Calculated properties

optB88-vdW//rev-vdW-DF2 gives SiH₂N(C(CH₃)(NCH₃))(CH₃)* → Me-amd* + SiH₂* on Si-terminated IrSi(011) (b < a < c) (Me-amd: N,N'-dimethylacetamidinate) (remark: not checked against measurements) an energy of reaction with all species adsorbed separately of -0.09 eV. HSE06 on r2SCAN geometries gives an In atom (bonded to 5 O and 1 H; to 6 O without the defect; 1.95 Å from the defect) at an O vacancy holding one H (charge -1; as H on metal; the missing O was bonded to 2 In and 1 Zn; nearest metals In at 2.0 Å, In at 2.1 Å, Zn at 2.7 Å, Zn at 3.5 Å and In at 3.6 Å) in low-density a-InGaZnO₄ model with ρ = 5.53 g·cm⁻³ (remark: such values missed their lab check, which had only other elements; a learned potential made the glass; it may ionize in a larger cell; metals trap two of the electrons, and in HSE06 such forms are almost never as stable as charge +1) a ¹¹⁵In quadrupolar coupling constant C_Q of 261 MHz.